When a neutral tin vacancy defect in CdAl₂SnO₆ (R3, no. 146) (periodic cell with 40 atoms) is calculated with DFT-PBEsol, the computed largest Eg near the Fermi energy is 2.147 eV and the computed E_gap (HOMO-LUMO) is 0.000 eV.